Relaxed structures from a DFT study of interstitial F at the metastable form of the coincidence interface of C54 TiSi2(001) with N-terminated TiN(111)

They can include metastable forms and reference structures, such as a clean host or a free molecule. Learned potentials proposed many of the starting structures, and made any amorphous part.

A slab (FN76Si80Ti97, net moment 1.4 μB), relaxed in r2SCAN with the first 59 atoms held:
254
Lattice="11.873 4.1324 0 2.3153 12.3972 0 0 0 33.23" pbc="T T F"
Ti 6.681 12.847 12.448
Ti 1.513 0.639 12.522
Ti 5.979 2.877 12.541
Ti 7.616 5.262 12.514
Ti 4.733 5.464 12.549
Ti 12.098 7.407 12.549
Ti 9.21 7.651 12.517
Ti 6.356 7.856 12.505
Ti 3.435 8.077 12.505
Ti 7.928 10.238 12.548
Ti 5.11 10.427 12.481
Ti 3.102 3.053 12.57
Ti 10.534 5.026 12.566
Ti 1.791 5.681 12.616
Ti 10.799 10.035 12.579
Ti 2.23 10.663 12.608
Ti 12.423 12.433 12.615
Ti 9.538 12.677 12.582
Ti 11.206 15.053 12.567
N 4.486 2.087 13.59
N 1.609 2.26 13.645
N 10.602 6.675 13.614
N 7.726 6.929 13.596
N 1.984 7.333 13.628
N 6.113 4.529 13.705
N 6.452 9.472 13.668
N 5.291 12.108 13.702
N 9.004 4.4 13.827
N 9.258 9.31 13.815
N 3.703 9.65 13.781
N 10.833 11.763 13.75
N 7.948 11.984 13.769
N 2.391 12.278 13.806
N 9.711 14.342 13.759
N 12.093 9.033 13.856
N 12.606 14.183 13.867
N 3.217 4.712 14.22
N 4.814 7.095 14.188
Si 4.128 8.533 15.147
Ti 4.155 11.219 15.131
Si 6.618 12.36 15.052
Ti 9.077 11.016 15.167
Si 8.97 5.514 15.3
Ti 6.744 7.011 15.324
Ti 11.276 15.274 15.314
Si 1.839 1.852 15.378
Ti 4.311 2.91 15.352
Si 6.627 4.293 15.409
Si 4.253 5.746 15.351
Ti 11.431 7.12 15.373
Si 9.136 8.355 15.383
Si 6.536 9.832 15.397
Si 11.361 12.067 15.446
Si 13.204 13.62 15.448
Si 9.004 14.188 15.393
Si 11.645 4.557 15.455
Ti 1.834 7.019 15.526
Si 11.561 9.672 15.485
Si 1.997 4.238 15.583
F 4.582 3.821 3.768
Ti 4.593 3.802 5.534
N 4.494 2.108 6.342
N 6.121 4.519 6.358
N 3.209 4.745 6.38
N 1.606 2.349 6.517
N 8.962 4.281 6.539
N 10.599 6.685 6.534
N 7.695 6.888 6.528
N 4.837 7.12 6.516
N 9.342 9.301 6.533
N 6.453 9.523 6.516
N 3.575 9.738 6.531
N 8.081 11.94 6.521
N 5.192 12.164 6.516
N 9.701 14.3 6.525
N 14.169 16.484 6.534
N 1.979 7.322 6.559
N 12.243 9.076 6.554
N 10.97 11.69 6.551
N 12.571 14.071 6.55
Ti 3.034 1.466 7.296
Ti 7.404 3.58 7.314
Ti 1.796 4.005 7.333
Ti 6.176 6.117 7.31
Ti 3.367 6.334 7.334
Ti 7.829 8.564 7.336
Ti 4.955 8.793 7.348
Ti 6.571 11.204 7.324
Ti 3.693 11.418 7.339
Ti 8.153 13.645 7.297
Ti 11.979 5.747 7.365
Ti 9.084 5.954 7.35
Ti 10.728 8.351 7.358
Ti 2.085 8.994 7.378
Ti 12.346 10.739 7.391
Ti 9.448 10.975 7.35
Ti 11.069 13.351 7.384
Ti 12.665 15.744 7.363
N 6.696 12.886 8.84
N 1.485 0.675 8.883
N 6.04 2.819 8.918
N 3.064 3.058 8.926
N 10.486 5.02 8.889
N 7.598 5.225 8.857
N 4.722 5.499 8.937
N 1.857 5.663 8.886
N 12.094 7.42 8.895
N 9.215 7.633 8.882
N 6.334 7.851 8.875
N 3.456 8.07 8.894
N 10.84 10.025 8.913
N 7.964 10.252 8.87
N 5.072 10.473 8.86
N 2.191 10.672 8.896
N 12.455 12.413 8.915
N 9.59 12.632 8.901
N 11.207 15.019 8.912
Ti 4.499 2.179 9.953
Ti 1.594 2.342 10.041
Ti 8.997 4.288 10.035
Ti 6.087 4.516 10.01
Ti 3.248 4.726 10.007
Ti 10.599 6.685 10.039
Ti 7.701 6.895 10.023
Ti 4.831 7.13 10.026
Ti 9.339 9.299 10.028
Ti 6.456 9.521 10.016
Ti 3.572 9.729 10.038
Ti 8.088 11.921 10.005
Ti 5.179 12.135 9.986
Ti 9.709 14.309 10.034
Ti 1.964 7.324 10.097
Ti 12.225 9.079 10.065
Ti 10.967 11.688 10.094
Ti 2.306 12.329 10.065
Ti 12.592 14.073 10.072
N 6.58 11.184 11.226
N 2.997 1.412 11.258
N 7.497 3.578 11.296
N 4.601 3.805 11.293
N 1.732 4.016 11.32
N 11.997 5.736 11.297
N 9.113 5.964 11.291
N 6.207 6.17 11.288
N 3.332 6.384 11.327
N 10.719 8.375 11.298
N 7.827 8.577 11.267
N 4.962 8.78 11.262
N 2.071 9.002 11.329
N 9.433 10.984 11.322
N 3.708 11.389 11.296
N 11.068 13.37 11.339
N 8.19 13.596 11.262
N 12.703 15.744 11.33
N 12.328 10.748 11.352
Ti 3.024 9.061 17.382
Ti 7.815 9.077 17.433
Si 7.789 11.82 17.414
Ti 10.168 13.204 17.436
Ti 5.476 13.253 17.37
Ti 5.464 4.988 17.496
Ti 10.214 4.959 17.458
Si 5.426 7.712 17.492
Si 10.205 10.436 17.532
Si 5.449 10.574 17.468
Si 3.004 11.78 17.457
Si 12.568 14.673 17.521
Si 5.506 2.249 17.585
Si 0.788 2.279 17.61
Si 7.788 3.542 17.55
Si 3.119 3.591 17.601
Si 3.148 6.328 17.568
Si 7.91 6.378 17.554
Si 10.187 7.67 17.575
Ti 12.629 9.092 17.646
Si 12.511 11.765 17.693
Ti 0.723 0.797 19.624
Si 3.137 2.186 19.648
Si 10.156 3.594 19.63
Si 10.239 6.338 19.645
Si 3.044 7.728 19.627
Si 7.808 7.709 19.637
Ti 5.452 9.114 19.598
Si 3.118 10.464 19.577
Si 7.85 10.498 19.577
Si 10.155 11.821 19.626
Si 5.392 11.857 19.574
Ti 7.795 13.207 19.65
Si 0.701 3.549 19.732
Si 5.448 3.557 19.693
Ti 3.112 4.967 19.718
Ti 7.834 4.956 19.677
Si 5.515 6.38 19.652
Ti 10.212 9.086 19.69
Ti 12.556 13.248 19.681
Si 10.202 14.599 19.662
Si 12.613 10.482 19.754
Si 4.22 9.767 21.722
Ti 6.603 11.154 21.715
Si 4.274 12.545 21.738
Ti 13.75 15.284 21.678
Si 4.265 1.499 21.83
Ti 1.927 2.88 21.819
Ti 6.697 2.91 21.845
Si 9.091 4.287 21.778
Si 6.591 5.612 21.831
Si 1.877 5.651 21.838
Si 11.4 5.681 21.752
Ti 4.243 7.009 21.767
Ti 9.037 7.047 21.772
Si 1.909 8.397 21.82
Si 6.667 8.433 21.764
Si 8.957 9.794 21.772
Ti 11.356 11.165 21.827
Si 9.037 12.546 21.78
Si 11.33 13.863 21.836
Si 4.322 4.25 21.877
Si 11.4 8.456 21.859
Si 11.438 4.247 23.728
Si 4.413 8.395 23.822
Si 13.659 14.012 23.819
Si 1.741 4.318 23.897
Si 9.094 5.607 23.933
Si 4.372 5.666 23.899
Ti 6.692 7.038 23.94
Si 8.815 8.511 23.879
Ti 4.227 11.157 23.888
Si 6.592 12.443 23.889
Si 8.697 13.769 23.891
Ti 11.38 15.29 23.937
Si 1.789 1.367 23.979
Ti 1.98 7.04 24.026
Ti 11.334 7.091 23.977
Si 6.627 9.783 23.95
Si 11.574 9.791 23.994
Ti 8.999 11.137 23.952
Si 11.599 12.453 24.012
Ti 4.141 2.897 24.096
Si 6.886 4.476 24.113
Si 3.227 9.299 25.69
Si 10.064 9.312 25.715
Si 10.034 12.884 25.668
Si 2.909 5.069 25.823
Si 1.559 2.772 25.945
Ti 10.94 5.189 25.886
Si 9.18 7.06 25.895
Ti 6.612 2.776 25.971
Si 5.594 10.528 26.015
Ti 5.577 13.204 25.998
Ti 12.412 13.952 25.998
Ti 5.499 5.235 26.092
Si 5.392 7.976 26.055
Si 8.78 3.963 26.361
Si 4.177 3.119 26.733

A slab (N76Si80Ti97, net moment 1.4 μB), relaxed in r2SCAN with the first 59 atoms held:
253
Lattice="11.873 4.1324 0 2.3153 12.3972 0 0 0 33.23" pbc="T T F"
Ti 6.681 12.847 12.448
Ti 1.513 0.639 12.522
Ti 5.979 2.877 12.541
Ti 7.616 5.262 12.514
Ti 4.733 5.464 12.549
Ti 12.098 7.407 12.549
Ti 9.21 7.651 12.517
Ti 6.356 7.856 12.505
Ti 3.435 8.077 12.505
Ti 7.928 10.238 12.548
Ti 5.11 10.427 12.481
Ti 3.102 3.053 12.57
Ti 10.534 5.026 12.566
Ti 1.791 5.681 12.616
Ti 10.799 10.035 12.579
Ti 2.23 10.663 12.608
Ti 12.423 12.433 12.615
Ti 9.538 12.677 12.582
Ti 11.206 15.053 12.567
N 4.486 2.087 13.59
N 1.609 2.26 13.645
N 10.602 6.675 13.614
N 7.726 6.929 13.596
N 1.984 7.333 13.628
N 6.113 4.529 13.705
N 6.452 9.472 13.668
N 5.291 12.108 13.702
N 9.004 4.4 13.827
N 9.258 9.31 13.815
N 3.703 9.65 13.781
N 10.833 11.763 13.75
N 7.948 11.984 13.769
N 2.391 12.278 13.806
N 9.711 14.342 13.759
N 12.093 9.033 13.856
N 12.606 14.183 13.867
N 3.217 4.712 14.22
N 4.814 7.095 14.188
Si 4.128 8.533 15.147
Ti 4.155 11.219 15.131
Si 6.618 12.36 15.052
Ti 9.077 11.016 15.167
Si 8.97 5.514 15.3
Ti 6.744 7.011 15.324
Ti 11.276 15.274 15.314
Si 1.839 1.852 15.378
Ti 4.311 2.91 15.352
Si 6.627 4.293 15.409
Si 4.253 5.746 15.351
Ti 11.431 7.12 15.373
Si 9.136 8.355 15.383
Si 6.536 9.832 15.397
Si 11.361 12.067 15.446
Si 13.204 13.62 15.448
Si 9.004 14.188 15.393
Si 11.645 4.557 15.455
Ti 1.834 7.019 15.526
Si 11.561 9.672 15.485
Si 1.997 4.238 15.583
Ti 4.595 3.8 5.649
N 4.496 2.128 6.351
N 6.103 4.511 6.363
N 3.228 4.731 6.388
N 1.603 2.347 6.526
N 8.95 4.274 6.543
N 10.591 6.683 6.534
N 7.682 6.886 6.532
N 4.836 7.123 6.524
N 9.342 9.301 6.533
N 6.455 9.53 6.517
N 3.575 9.741 6.531
N 8.085 11.952 6.526
N 5.192 12.179 6.521
N 12.573 14.07 6.55
N 9.703 14.298 6.533
N 14.167 16.482 6.533
N 1.992 7.315 6.561
N 12.252 9.065 6.557
N 10.975 11.685 6.551
Ti 3.015 1.458 7.33
Ti 7.42 3.568 7.346
Ti 6.176 6.139 7.341
Ti 7.829 8.57 7.346
Ti 6.572 11.209 7.333
Ti 3.69 11.419 7.349
Ti 8.17 13.633 7.331
Ti 1.776 3.995 7.365
Ti 11.968 5.743 7.376
Ti 9.079 5.952 7.359
Ti 3.368 6.355 7.366
Ti 10.724 8.348 7.367
Ti 4.956 8.804 7.359
Ti 2.087 8.996 7.385
Ti 12.349 10.734 7.397
Ti 9.453 10.973 7.36
Ti 11.078 13.343 7.395
Ti 12.665 15.74 7.372
N 6.696 12.887 8.839
N 1.488 0.677 8.874
N 6.04 2.819 8.917
N 3.063 3.058 8.925
N 10.485 5.021 8.881
N 7.597 5.226 8.854
N 4.722 5.5 8.936
N 1.857 5.663 8.882
N 12.098 7.421 8.884
N 9.216 7.633 8.875
N 6.333 7.847 8.867
N 3.456 8.066 8.885
N 10.84 10.026 8.905
N 7.963 10.251 8.863
N 5.073 10.473 8.853
N 2.191 10.672 8.886
N 12.454 12.412 8.907
N 9.587 12.634 8.891
N 11.204 15.021 8.902
Ti 4.499 2.18 9.966
Ti 8.999 4.29 10.044
Ti 6.087 4.515 10.021
Ti 3.248 4.726 10.019
Ti 10.601 6.686 10.044
Ti 7.704 6.893 10.031
Ti 4.832 7.129 10.038
Ti 9.34 9.299 10.034
Ti 6.456 9.519 10.021
Ti 3.572 9.729 10.044
Ti 8.087 11.918 10.015
Ti 5.179 12.132 9.996
Ti 9.709 14.31 10.046
Ti 1.595 2.343 10.052
Ti 1.962 7.324 10.102
Ti 12.225 9.081 10.073
Ti 10.964 11.69 10.097
Ti 2.309 12.329 10.068
Ti 12.59 14.075 10.076
N 6.579 11.182 11.227
N 2.997 1.412 11.26
N 7.499 3.578 11.298
N 4.601 3.806 11.297
N 1.731 4.017 11.321
N 11.996 5.736 11.297
N 9.115 5.964 11.293
N 6.207 6.17 11.29
N 3.331 6.384 11.329
N 10.719 8.375 11.298
N 7.827 8.577 11.267
N 4.962 8.779 11.263
N 2.071 9.002 11.329
N 9.433 10.984 11.322
N 3.707 11.388 11.296
N 11.068 13.37 11.339
N 8.189 13.596 11.263
N 12.703 15.744 11.329
N 12.327 10.749 11.353
Ti 3.024 9.061 17.382
Ti 7.815 9.077 17.433
Si 7.789 11.82 17.414
Ti 10.168 13.204 17.436
Ti 5.476 13.253 17.371
Ti 5.464 4.988 17.496
Ti 10.214 4.959 17.458
Si 5.426 7.712 17.492
Si 10.205 10.436 17.532
Si 5.449 10.574 17.468
Si 3.004 11.78 17.457
Si 12.568 14.673 17.521
Si 5.506 2.249 17.585
Si 0.789 2.28 17.61
Si 7.788 3.542 17.55
Si 3.119 3.591 17.601
Si 3.148 6.328 17.568
Si 7.91 6.379 17.554
Si 10.187 7.67 17.574
Ti 12.63 9.092 17.646
Si 12.511 11.765 17.693
Ti 0.723 0.797 19.624
Si 3.137 2.186 19.648
Si 10.155 3.594 19.63
Si 10.239 6.338 19.645
Si 3.044 7.728 19.627
Si 7.808 7.709 19.637
Ti 5.452 9.114 19.598
Si 3.118 10.464 19.577
Si 7.85 10.498 19.578
Si 10.155 11.82 19.626
Si 5.392 11.857 19.575
Ti 7.795 13.207 19.65
Si 0.701 3.549 19.731
Si 5.448 3.557 19.693
Ti 3.112 4.967 19.718
Ti 7.834 4.956 19.677
Si 5.515 6.38 19.652
Ti 10.212 9.086 19.69
Ti 12.556 13.248 19.681
Si 10.202 14.599 19.662
Si 12.613 10.482 19.754
Si 4.22 9.768 21.722
Ti 6.603 11.155 21.716
Si 4.274 12.545 21.738
Ti 13.75 15.284 21.677
Si 4.265 1.499 21.83
Ti 1.927 2.88 21.819
Ti 6.697 2.911 21.845
Si 9.091 4.288 21.777
Si 6.591 5.612 21.831
Si 1.877 5.652 21.838
Si 11.4 5.681 21.751
Ti 4.244 7.009 21.767
Ti 9.038 7.047 21.772
Si 1.909 8.398 21.82
Si 6.667 8.433 21.764
Si 8.957 9.795 21.772
Ti 11.356 11.165 21.827
Si 9.038 12.547 21.78
Si 11.33 13.864 21.836
Si 4.322 4.25 21.877
Si 11.4 8.457 21.859
Si 11.439 4.246 23.727
Si 4.413 8.396 23.821
Si 13.66 14.012 23.818
Si 1.741 4.318 23.897
Si 9.095 5.607 23.932
Si 4.372 5.666 23.899
Ti 6.692 7.039 23.939
Si 8.816 8.511 23.879
Ti 4.227 11.158 23.889
Si 6.592 12.443 23.889
Si 8.697 13.769 23.893
Ti 11.38 15.29 23.936
Si 1.788 1.368 23.98
Ti 1.98 7.04 24.026
Ti 11.335 7.092 23.977
Si 6.627 9.782 23.95
Si 11.574 9.791 23.994
Ti 8.999 11.137 23.953
Si 11.6 12.453 24.012
Ti 4.14 2.897 24.097
Si 6.888 4.478 24.113
Si 3.227 9.299 25.689
Si 10.065 9.311 25.715
Si 10.036 12.886 25.668
Si 2.91 5.069 25.823
Si 1.56 2.773 25.945
Ti 10.944 5.19 25.884
Si 9.181 7.059 25.895
Ti 6.615 2.778 25.971
Si 5.596 10.53 26.015
Ti 5.576 13.205 25.998
Ti 12.414 13.953 25.998
Ti 5.499 5.236 26.092
Si 5.393 7.977 26.054
Si 8.783 3.963 26.36
Si 4.178 3.12 26.733

A slab (FN76Si80Ti97, net moment 0.9 μB), relaxed in r2SCAN with the first 59 atoms held:
254
Lattice="11.873 4.1324 0 2.3153 12.3972 0 0 0 33.23" pbc="T T F"
Ti 6.681 12.847 12.448
Ti 1.513 0.639 12.522
Ti 5.979 2.877 12.541
Ti 7.616 5.262 12.514
Ti 4.733 5.464 12.549
Ti 12.098 7.407 12.549
Ti 9.21 7.651 12.517
Ti 6.356 7.856 12.505
Ti 3.435 8.077 12.505
Ti 7.928 10.238 12.548
Ti 5.11 10.427 12.481
Ti 3.102 3.053 12.57
Ti 10.534 5.026 12.566
Ti 1.791 5.681 12.616
Ti 10.799 10.035 12.579
Ti 2.23 10.663 12.608
Ti 12.423 12.433 12.615
Ti 9.538 12.677 12.582
Ti 11.206 15.053 12.567
N 4.486 2.087 13.59
N 1.609 2.26 13.645
N 10.602 6.675 13.614
N 7.726 6.929 13.596
N 1.984 7.333 13.628
N 6.113 4.529 13.705
N 6.452 9.472 13.668
N 5.291 12.108 13.702
N 9.004 4.4 13.827
N 9.258 9.31 13.815
N 3.703 9.65 13.781
N 10.833 11.763 13.75
N 7.948 11.984 13.769
N 2.391 12.278 13.806
N 9.711 14.342 13.759
N 12.093 9.033 13.856
N 12.606 14.183 13.867
N 3.217 4.712 14.22
N 4.814 7.095 14.188
Si 4.128 8.533 15.147
Ti 4.155 11.219 15.131
Si 6.618 12.36 15.052
Ti 9.077 11.016 15.167
Si 8.97 5.514 15.3
Ti 6.744 7.011 15.324
Ti 11.276 15.274 15.314
Si 1.839 1.852 15.378
Ti 4.311 2.91 15.352
Si 6.627 4.293 15.409
Si 4.253 5.746 15.351
Ti 11.431 7.12 15.373
Si 9.136 8.355 15.383
Si 6.536 9.832 15.397
Si 11.361 12.067 15.446
Si 13.204 13.62 15.448
Si 9.004 14.188 15.393
Si 11.645 4.557 15.455
Ti 1.834 7.019 15.526
Si 11.561 9.672 15.485
Si 1.997 4.238 15.583
N 4.492 2.131 6.512
N 1.606 2.35 6.52
N 8.991 4.295 6.523
N 6.107 4.516 6.523
N 3.222 4.738 6.53
N 10.604 6.695 6.522
N 7.722 6.906 6.512
N 4.834 7.121 6.518
N 1.954 7.342 6.543
N 12.217 9.093 6.538
N 9.342 9.304 6.518
N 6.455 9.517 6.503
N 3.566 9.732 6.517
N 10.96 11.694 6.539
N 8.079 11.915 6.509
N 5.188 12.133 6.5
N 2.306 12.348 6.519
N 12.568 14.083 6.536
N 9.697 14.304 6.526
Ti 2.987 1.401 7.331
Ti 11.981 5.747 7.349
Ti 9.1 5.964 7.343
Ti 6.218 6.186 7.341
Ti 7.836 8.576 7.332
Ti 4.951 8.792 7.333
Ti 9.45 10.969 7.347
Ti 6.569 11.188 7.317
Ti 3.688 11.401 7.332
Ti 8.185 13.583 7.337
Ti 7.483 3.575 7.351
Ti 4.6 3.794 7.351
Ti 1.721 4.011 7.361
Ti 3.334 6.402 7.363
Ti 10.717 8.356 7.354
Ti 2.071 9.008 7.37
Ti 12.329 10.752 7.383
Ti 11.067 13.358 7.368
Ti 12.682 15.75 7.355
N 1.493 0.676 8.874
N 5.998 2.849 8.875
N 3.105 3.077 8.881
N 10.494 5.024 8.886
N 7.62 5.236 8.879
N 4.72 5.457 8.894
N 1.838 5.677 8.906
N 12.101 7.426 8.885
N 9.222 7.636 8.881
N 6.335 7.842 8.867
N 3.453 8.063 8.886
N 10.834 10.031 8.91
N 7.962 10.245 8.867
N 5.069 10.464 8.858
N 2.19 10.673 8.89
N 12.447 12.419 8.912
N 9.579 12.639 8.891
N 6.692 12.863 8.865
N 11.199 15.027 8.9
Ti 4.495 2.157 10.019
Ti 1.605 2.348 10.043
Ti 9 4.295 10.035
Ti 10.61 6.686 10.038
Ti 7.711 6.892 10.023
Ti 4.83 7.116 10.024
Ti 9.338 9.3 10.03
Ti 6.451 9.513 10.016
Ti 3.571 9.724 10.035
Ti 8.079 11.912 10.008
Ti 5.183 12.125 9.986
Ti 9.697 14.315 10.037
Ti 6.108 4.52 10.07
Ti 3.227 4.74 10.069
Ti 1.955 7.326 10.095
Ti 12.222 9.088 10.064
Ti 10.96 11.698 10.091
Ti 2.311 12.333 10.059
Ti 12.584 14.076 10.069
N 6.577 11.177 11.228
N 2.993 1.411 11.26
N 7.504 3.576 11.299
N 4.599 3.806 11.309
N 1.727 4.014 11.32
N 12.001 5.738 11.29
N 9.12 5.966 11.294
N 6.207 6.177 11.291
N 3.331 6.391 11.327
N 10.719 8.375 11.299
N 7.827 8.576 11.267
N 4.96 8.772 11.256
N 2.069 9.005 11.328
N 9.433 10.983 11.322
N 3.706 11.385 11.295
N 11.064 13.375 11.332
N 8.192 13.594 11.264
N 12.706 15.745 11.328
N 12.322 10.753 11.353
Ti 3.025 9.064 17.379
Ti 7.818 9.078 17.435
Si 7.788 11.816 17.416
Ti 5.478 13.247 17.377
Ti 10.169 13.207 17.438
Ti 5.461 4.987 17.498
Ti 10.212 4.956 17.456
Si 5.427 7.721 17.497
Si 10.202 10.435 17.523
Si 5.456 10.573 17.48
Si 3.002 11.782 17.467
Si 12.572 14.679 17.52
Si 0.787 2.264 17.614
Si 5.506 2.253 17.59
Si 7.79 3.548 17.552
Si 3.117 3.581 17.6
Si 3.15 6.331 17.563
Si 7.91 6.385 17.554
Si 10.187 7.663 17.571
Ti 12.633 9.087 17.64
Si 12.516 11.761 17.691
Si 10.157 3.592 19.632
Si 10.245 6.332 19.641
Si 5.524 6.385 19.649
Si 3.046 7.733 19.62
Si 7.795 7.71 19.638
Ti 5.449 9.119 19.624
Si 3.126 10.471 19.592
Si 7.84 10.5 19.586
Si 10.164 11.814 19.61
Si 5.376 11.852 19.605
Ti 7.794 13.201 19.645
Ti 0.731 0.789 19.651
Si 3.14 2.174 19.651
Si 0.707 3.544 19.719
Si 5.453 3.558 19.707
Ti 3.12 4.964 19.706
Ti 7.838 4.964 19.678
Ti 10.215 9.08 19.671
Si 12.63 10.475 19.745
Ti 12.55 13.255 19.668
Si 10.188 14.607 19.672
Si 8.96 9.773 21.739
Si 9.054 12.519 21.749
Ti 13.74 15.288 21.703
Si 4.264 1.486 21.835
Ti 1.931 2.877 21.805
Si 9.075 4.277 21.778
Si 1.894 5.614 21.828
Si 6.606 5.624 21.839
Si 11.397 5.66 21.768
Ti 4.259 7.024 21.751
Ti 9.041 7.039 21.762
Si 1.929 8.443 21.778
Si 6.648 8.443 21.813
Si 11.41 8.441 21.829
Si 4.222 9.801 21.79
Ti 6.595 11.142 21.751
Ti 11.369 11.147 21.803
Si 4.267 12.539 21.822
Si 11.335 13.879 21.834
Ti 6.683 2.889 21.885
Si 4.322 4.261 21.869
Si 11.483 4.251 23.776
Si 4.298 8.379 23.793
Si 9.079 5.592 23.912
Si 4.308 5.673 23.934
Ti 1.951 7.063 23.907
Si 8.816 8.486 23.851
Si 1.876 9.863 23.882
Ti 9.045 11.084 23.897
Si 6.601 12.491 23.95
Si 11.606 12.488 23.933
Si 8.736 13.633 23.863
Si 1.824 1.558 23.956
Si 1.859 4.304 23.952
Ti 6.665 7.036 23.973
Ti 11.296 7.088 23.951
Si 11.616 9.731 23.953
Si 6.669 9.794 23.977
Ti 11.434 15.308 23.951
Ti 4.3 2.899 24.07
Si 6.84 4.487 24.116
Ti 4.294 11.183 24.143
Si 10.082 12.717 25.642
Si 10.086 9.269 25.674
Ti 6.796 2.656 25.84
Si 5.523 8.638 25.79
Si 3.009 8.761 25.813
Ti 10.773 5.129 25.939
Si 9.069 7.059 25.861
Si 3.145 6.234 25.97
Ti 5.317 13.288 25.985
Ti 12.392 13.877 26.017
Si 0.92 2.5 26.073
Si 2.83 3.822 26.122
Ti 5.356 5 26.138
F 4.459 11.576 26.199
Si 8.825 3.781 26.5
Si 4.598 2.652 26.94
